Computed values

compound & space group & case & method & remark & result \\
\hline
the aqueous equilibrium [Fe(C6H5O7)(H2O)3] ⇌ [Fe(C6H5O7)(OH)(H2O)2]⁻ + H⁺ & - & ligand, in any protonation state: citrate & r2SCAN-D4/SMD//B3LYP-D4 with 12 explicit outer waters & the same calculation in ωB97M-V/SMD missed its lab check; the method's mean absolute error on like measurements is 2.6 log units & acid dissociation exponent at 25 °C 1.7 \\
nitrogen atom replacing sulfur in a free-standing 1T-SnS$_{2}$ monolayer & - & - & r2SCAN+rVV10 & the same atoms are lower as another defect; such values missed their lab check & (+1/+2) defect level above the top of the valence band -0.11 eV; (+1/+2) defect level below the bottom of the conduction band 2.06 eV; ε(+2/+1) − E$_{vac}$ -7.22 eV; (0/+1) defect level above the top of the valence band -0.14 eV; (0/+1) defect level below the bottom of the conduction band 2.09 eV; ε(+1/0) − E$_{vac}$ -7.25 eV \\
calcium palladium arsenide (CaPd$_{2}$As$_{2}$) & I4/mmm, #139 & r2SCAN lattice parameters and atomic positions & PBEsol + Boltzmann transport with a constant relaxation time & the same calculation in r2SCAN missed its lab check on Hall coefficients for a constant mean free path & low-field Hall coefficient R$_{0}$ for H ∥ a at T = 295 K -0.122 ×10⁻¹⁰ m³/C; ordinary weak-field Hall coefficient at 295 K with the field along the c axis (negative for electron-like carriers) -0.404 ×10⁻¹⁰ m³/C; direction-averaged ordinary low-field Hall coefficient R$_{H}$ at 295 K (negative for electrons) -0.216 ×10⁻¹⁰ m³/C \\
diamond cubic Si & - & substitutional Cu impurity, energetically preferred configuration in each charge state & r²SCAN & - & defect relaxation volume in charge state -2 at E$_{F}$ = E$_{VBM}$ -4.1 Å3; relaxation volume at charge -2, Fermi level at the bottom of the conduction band 1.6 Å3; lowest (most negative or least positive) strain derivative of the formation energy among defect orientations, (001) biaxial tension, charge state -2, Fermi level at the valence band maximum -43 meV/%; max. slope of formation energy vs. (001) biaxial tensile strain across orientational variants of the defect, q = -2, E$_{F}$ = VBM 68 meV/%; dE_f/dε for uniaxial stress ∥ [110] (ε > 0 in tension, q = -2, E$_{F}$ = E$_{VBM}$, min. over orientations) -20 meV/%; max ∂E$_{form}$/∂ε for [110] uniaxial stress, tension positive, maximum taken over orientations, charge state q = -2, ε$_{F}$ = VBM 32 meV/% \\
aqueous [Co(NH3)(OH)(H2O)4]²⁺ & - & octahedral, singlet & ωB97M-V/SMD//B3LYP-D4 with no outer waters & - & highest occupied orbital eigenvalue ε$_{H}$ -10.643 eV; E(LUMO) (may correspond to a diffuse state) -0.431 eV; continuum solvation energy -970.3 kJ/mol; dipole moment about the center of mass 6.80 D \\
polar orthorhombic (Pca21) ZrO2 with Ge on 3.12% of the cation sites and Ti on 3.12% of the cation sites & - & stress-free, one quasi-random Zr30GeTiO64 cell & r2SCAN+rVV10 & - & ECN(O) 3.3; average bond length l$_{av}$ of O 2.123 Å \\
CHC(ads) on Cu(111) & - & supercell area of 0.9 nm² & rev-vdW-DF2 & - & E$_{f}$ per adsorbate at 13.3 nm⁻² (average, referenced to CH$_{4}$(g) and H$_{2}$(g)) 4.99 eV \\
W in place of one Nb atom 2.2 Å below the Nb(110) surface & - & - & rev-vdW-DF2 & this method missed its lab check on pure metals & substitution energy of W for Nb relative to bulk W and bulk Nb -0.09 eV; E$_{seg}$ (vs. equivalent site 4.6 Å deep, negative when this site is preferred) 0.04 eV \\
amorphous multicomponent oxide with In, Ga and Zn cations in a mole ratio of 4:1:1 & - & O atom (neighbours Ga at 1.82 Å (which has 4 O), Zn at 1.85 Å (4 O), In at 2.22 Å (4 O); 3.37 Å from the defect) at an O vacancy (charge 0; the missing O was bonded to 3 In and 1 Ga; nearest metals Ga at 1.5 Å, In at 1.8 Å, In at 2.3 Å, In at 2.8 Å and In at 3.8 Å) & LAK on r2SCAN geometries & such values missed their lab check; a learned potential made the glass & ¹⁷O QCC (C_Q) 5.47 MHz; EFG asymmetry parameter η 0.29 \\
gas-phase reaction Fe(vtms)(CO)4 → Fe(CO)4 + SiMe3(vinyl) & - & vtms: vinyltrimethylsilane & CCSD(T)//PBE0-D3(BJ) & a ground state's spin is unsure; a large T1 diagnostic & bond strength as the dissociation enthalpy at T = 298 K 167.4 kJ/mol \\
an interstitial O2 molecule in amorphous In-Ga oxide (In:Ga = 1:5) & - & at a site beside a void where it rests at charge 0 as a triplet O2 molecule, with O bonded to no metal, and O bonded to no metal & DD-PBE0 & a learned potential made the glass; not checked against measurements, and a related check on crystals missed; one site in one model & effective electron correlation energy (U) 0.32 eV \\
monoclinic HfO$_{2}$ & - & complex of In incorporated on the Hf sublattice and H at an interstitial site, q = 0, point group C1 & RPBE at r2SCAN's lattice & - & H–O bond length at the defect 0.980 Å; H···A distance (A = nearest acceptor faced by the defect H, here O) 1.989 Å \\